According to HISS, the ordered Cs0.5Rb0.5CdP (11-20) surface (P-3m1) (film thickness 11.0 Å) has a VBM depth below vacuum of 4.05 eV.

According to MS1, a free-standing 2D crystal of Ga3TeSeS (Cm) (thickness 1 layer) (remark: doubtful) has a VBM depth below vacuum of 5.28 eV.

At the HSE06 hybrid DFT level, a sheet of MoO2Cl2 shows a VBM depth below vacuum of 9.08 eV.

At the HSE06 hybrid DFT level, the HfH2Se2 (010) surface (C2/m) (film thickness 11.4 Å) shows a VBM depth below vacuum of 6.21 eV.

At the r²SCAN+SOC level, the Ag2HgBr4 (101) surface (I-42m) (film thickness 5.4 Å) shows a VBM depth below vacuum of 6.66 eV.

At the r²SCAN+SOC level, the Sc2SbBi (010) surface (Pbcm) (film thickness 3.6 Å) shows a VBM depth below vacuum of 5.02 eV.

At the DFT-LDA level, the ordered In0.75Ga0.25P0.5Sb0.5 (11-20) surface (R3m) (film thickness 10.8 Å) shows a VBM depth below vacuum of 4.98 eV.

At the vdW-DF2 level, the (111) surface of Ba2OsH6 (Fm-3m) (13.8 Å film) shows a VBM depth below vacuum of 2.40 eV.